Simulation summary

Formula, Space group, Case, Method, Remark, Result
VBa2O4, I4/mmm, -, r2SCAN+rVV10, -, magnetization M 0.14 μ_B/atom
Co5GeSi4, P4/m, -, BEEF-vdW, doubtful: it includes the strain energy of another functional's geometry, formation enthalpy -0.28 eV per atom
Tl2PdCl6, Fm-3m, "(110) slab, t_film = 13.7 Å", GGA-PBEsol, -, EA 6.11 eV
Sn2Hf3Se5Te5, P1, -, rVV10, -, density of states within about 0.4 eV of the Fermi energy 0.348 states/eV per atom
IrSr3N3, P63/m, "(0001) slab, t_film = 10.5 Å", r²SCAN, -, average nearest-neighbor distance ⟨dNN⟩ 2.195 Å; geometric slab thickness excluding atomic radii 7.887 Å; minimum nearest-neighbour distance 1.854 Å
Hg2CdSe3, Cc, "(010) slab, t_film = 13.0 Å", r²SCAN, -, EA 4.84 eV
Al2MnTi, P4/mmm, "(110) slab, t_film = 3.9 Å", PET-OMat-S (machine-learned potential), -, surface energy γ 1.65 J/m2
CuUC2, P4/nmm, "(100) slab, t_film = 3.5 Å", GGA-PBEsol, -, surface energy γ 2.32 J/m2
InCrHf2, P4/mmm, "(110) slab, t_film = 11.5 Å", r²SCAN, doubtful, WF 4.53 eV
Al4InSc3N8, Pm, -, DD-RSH-CAM, -, calculated width of the largest electronic gap close to EF 4.434 eV; calculated energy gap between occupied and unoccupied states 4.434 eV
Al2In5P4Sb3, Cm, -, HSE, -, calculated energy gap between occupied and unoccupied states 0.154 eV
Ni3Ir2Ru5, P3m1, "Mo incorporated on the Ru sublattice (Mo(Ru)) (site 5 of 5), 20% Mo-doped", PBEsol+DMFT, -, largest paramagnetic-state d-shell local moment at long times 0.387 μ_B; largest instantaneous d-shell moment m_inst 1.748 μ_B
ZnPdLa3, C2/m, -, r²SCAN, -, minimum nearest-neighbour distance 2.461 Å
TaHfB4, P6/mmm, "neutral antisite Ta on the Hf sublattice (Ta(Hf)), 54 atoms per supercell", r²SCAN, -, average outward movement of the atoms coordinating the defect site -0.010 Å; max. displacement of host atoms 0.011 Å
chalcopyrite SnZnP2, I-42d, "Mg incorporated on the Sn sublattice (Mg(Sn)), 1-in-10 replacement", r2SCAN+D3(BJ), "doubtful: the moment doesn't fit the electron count, so bands are partly filled on this k-mesh", total spin moment per cell 0.841 μ_B; maximum spin magnetic moment on a single atom 0.050 μ_B
CoBaO3, R-3m, "neutral native O interstitial (O(i)), supercell size: 30 atoms, reference: pure elements", r²SCAN, -, energy of formation 1.20 eV
IrRu2Si3, P4/mmm, "(110) slab, t_film = 8.3 Å", TM, doubtful: it includes the strain energy of another functional's geometry, surface energy γ 1.51 J/m2
Al2CuCr, P4/mmm, "Ti incorporated on the Cr sublattice (Ti(Cr)), 1-in-8 replacement", GGA-PBEsol, -, ΔE_sub -0.85 eV
GaCdNO, Pca21, "(100) slab, t_film = 11.6 Å", HISS, -, E_vac − E_VBM 6.32 eV
CdB2GeO6, R-3, "In incorporated on the B sublattice (In(B)), 1-in-8 replacement", revTPSS, doubtful: it includes the strain energy of another functional's geometry, ΔE_sub 4.56 eV
rhombohedral double perovskite NiMnLa2O6, -, "Co incorporated on the Ni sublattice (Co(Ni)), 1-in-4 replacement", GGA-PBEsol, -, total spin moment per cell 21 μ_B; maximum spin magnetic moment on a single atom 2.648 μ_B
SnV3Ge5, C2, -, r²SCAN, -, average distance from Ge to its 10 nearest neighbors 2.738 Å; average distance from Sn to its 10 nearest neighbors 2.778 Å
ZrTi3N4, I4/mmm, "C substituting for N (next to 4 Ti and 2 Zr), 1 in 16", HSEsol, -, density of states within about 0.4 eV of the Fermi energy 0.290 states/eV per atom
NbO, Pm-3m, "As substituting for Nb, 1 in 12", r²SCAN, -, ΔE_sub 2.79 eV